DFT results

Within LDA on r2SCAN+rVV10 geometries, a freestanding Hf0.5Zr0.5O2 membrane with (100) faces and 6 cation layers, derived from the polar oIII polymorph (Pca2_1) (P ∥ c, alternating Hf/Zr planes, 1×2 supercell, unpassivated, 1 Ba_Hf + 1 V_O per 51 Å² cell, dopants in the subsurface cation layer of the face with the lower pre-doping vacuum level) (remark: the same calculation in r2SCAN+rVV10 missed its lab check; includes a lasting rearrangement of the host) is found to have an E_seg of Ba referenced to the middle of the film, negative = favorable of -0.922 eV per Ba.